r2SCAN+rVV10 predicts that C7H3O2N2Cl (space group P-1) has an electrons per atom (filled shells, N 2p) of 2.6, a band centre from the valence band top (filled shells, N 2p) of -4.17 eV, an electrons per atom (filled shells, Cl 3p) of 5.0 and a band centre from the valence band top (filled shells, Cl 3p) of -2.75 eV.

r2SCAN+rVV10 predicts that CdGaAlSe3S (space group P1) has an electron effective mass of 0.22 electron masses.

r2SCAN+U predicts that Tl2HgNpBr8 (space group P2/m) has a site moments (Np) of 3.00 μB.

r2SCAN+rVV10 predicts that SrSn3Te4 (space group P4/mmm) has a shear modulus of 19.7 GPa, a Young's modulus of 51.0 GPa, a Poisson ratio of 0.29, a density of 5.96 g/cm³, a hydrostatic bulk modulus of 41.3 GPa and a universal anisotropy index of 8.0.

DFT-r2SCAN gives CsH3P2O7·H2O (space group P-1) a gap slope with pressure of 84.4 meV/GPa, a computed gap slope with log volume of -1.59 eV, a computed least direct gap slope with log volume of -1.65 eV and a hydrostatic bulk modulus of 18.9 GPa.

DFT-r2SCAN predicts that SrAgAuGa2 (space group Imm2) has a width of hyperbolic range of 0.00 eV and a mean interband ε2 from 800 to 2500 nm of 26.

r2SCAN+rVV10 predicts that CsK2BiI6 (space group R3) has a mean Bader charge (Cs) of 0.83 e, a mean Bader charge (K) of 0.83 e, a mean Bader charge (Bi) of 1.24 e and a mean Bader charge (I) of -0.62 e.

DFT-r2SCAN predicts that dimolybdenum nitride (Mo2N) (space group Pmmn) has a colour CIELAB (L*) of 79, a colour CIELAB (a*) of 0.00, a colour CIELAB (b*) of -2 and a colour CIELAB (C*) of 2.

DFT-HSE06 predicts that Cs3TlMn2Cl8 (space group P-3m1) has a computed band gap of 4.9 eV.

r2SCAN+rVV10 predicts that Ba2ZnZrTe5 (space group Cmc21) has a band centre from the valence band top (filled shells, Te 5s) of -10.52 eV, an electrons per atom (filled shells, Te 5p) of 5.0 and a band centre from the valence band top (filled shells, Te 5p) of -2.02 eV.

DFT-r2SCAN predicts that VPd3Pt (space group Cmcm) has a nearest neighbours (Pd–Pt) of 2.70 Å and a nearest neighbours (V–Pd) of 2.72 Å.

DFT-r2SCAN gives SrNbF6 (space group C2) a magnetic moment of 0.0 μB per atom.